Calculated properties

[HSE06] beta-Ga2O3, point defect Fe_Ga, charge -1, spin 2, on the Ga site with 6 O at a mean 2.00 Å, about Cs symmetry, nucleus: Ga with 6 O at 1.89 to 2.11 Å, 3.04 Å from the atom with the most spin, mean of 2 alike: e²qQ/h for ⁶⁹Ga = -7.96 MHz, electric field gradient asymmetry parameter = 0.56, atomic spin population (Voronoi partitioning) = -0.001 electrons, Ns↑ − Ns↓ in the atom's PAW sphere = -0.002 electrons
[r2SCAN on HSE06 geometries] hexagonal GaN, Sc_Ga-Li_Ga complex, charge 0, spin 1, about Cs symmetry, nucleus: Ga with 4 N at 1.89 to 1.97 Å, 3.29 Å from the atom with the most spin, mean of 2 alike: e²qQ/h for ⁶⁹Ga = -13.6 MHz, atomic spin population (Voronoi partitioning) = -0.001 electrons